Calculated properties

## reaction Ru(cod)(CO)2* → Ru(cod)(CO)* + CO* on Ru(0001), cod: 1,5-cyclooctadiene
rev-vdW-DF2 results
d(Ru–C) at the transition state for the bond being cleaved: 2.83 Å
magnitude of the TS imaginary frequency with the slab atoms held fixed: 35 1/cm
q_Bader(ads) at the TS: -0.35 e
E_ZPE(TS) − E_ZPE(IS): -0.04 eV